RuIr4 in I4/m, tetragonal, (110) surface, t_film = 12.8 Å
functional: optB88-vdW
remark: doubtful: it includes the strain energy of another functional's geometry
specific surface energy: 3.46 J/m^2

Rh2AgSn4 in R-3m, rhombohedral, (10-11) surface, t_film = 3.6 Å
functional: DFT (PBEsol)
specific surface energy: 0.92 J/m^2

CoNi3Cu4 in R3m, rhombohedral, (11-20) surface, t_film = 6.2 Å
functional: MACE-MPA-0 (machine-learned potential)
specific surface energy: 2.03 J/m^2

PdNi4 in I4/m, tetragonal, (110) surface, t_film = 4.0 Å
functional: hybrid DFT (HSE06)
remark: doubtful: it includes the strain energy of another functional's geometry
specific surface energy: 1.71 J/m^2

La2GaTe in Cmcm, orthorhombic, (001) surface, t_film = 13.1 Å
functional: SevenNet-l3i5 (machine-learned potential)
specific surface energy: 0.54 J/m^2

Au5Cu in P4/mmm, (110) surface, 8.1 Å film
functional: DFT (PBEsol)
specific surface energy: 1.29 J/m^2

Nb2Te3 in P21/m, monoclinic, (110) surface, t_film = 9.5 Å
functional: r2SCAN+D3(BJ)-ATM
remark: doubtful: it includes the strain energy of another functional's geometry
specific surface energy: 1.01 J/m^2

Cr4Ga in I4/m, tetragonal, (101) surface, t_film = 7.9 Å
functional: hybrid DFT (HSE06)
remark: doubtful: it includes the strain energy of another functional's geometry
specific surface energy: 3.03 J/m^2

U2Ir2Sn in P4/mbm, tetragonal, (100) surface, t_film = 3.8 Å
functional: PET-OMat-S (machine-learned potential)
specific surface energy: 1.53 J/m^2

PdNi5 in P-62m, hexagonal, (10-10) surface, t_film = 11.3 Å
functional: HSE12s
remark: doubtful: it includes the strain energy of another functional's geometry
specific surface energy: 1.05 J/m^2

Ga5AlP4As2 in Cm, monoclinic, (010) surface, t_film = 5.8 Å
functional: optB88-vdW
remark: doubtful: it includes the strain energy of another functional's geometry
specific surface energy: 0.87 J/m^2

Mn2Zr2CGe2 in I4/mmm, (100) surface, 7.6 Å film
functional: DFT (PBEsol)
specific surface energy: 2.11 J/m^2

Ga3Al2P4Sb in R3m, rhombohedral, (11-20) surface, t_film = 7.9 Å
functional: r2SCAN+SOC
remark: doubtful: it includes the strain energy of another functional's geometry
specific surface energy: 0.75 J/m^2

Mg5MnPt6 in Immm, (001) surface, 6.2 Å film
functional: hybrid DFT (HSE06)
remark: doubtful: it includes the strain energy of another functional's geometry
specific surface energy: 1.55 J/m^2

indium bismuthide (InBi) in P4/nmm, tetragonal, (100) surface, t_film = 9.8 Å
functional: r2SCAN+D3(BJ)
remark: doubtful: it includes the strain energy of another functional's geometry
specific surface energy: 0.63 J/m^2

sodium ozonide (NaO3) in Imm2, orthorhombic, (010) surface, t_film = 16.2 Å
functional: rev-vdW-DF2
remark: doubtful: it includes the strain energy of another functional's geometry
specific surface energy: 0.63 J/m^2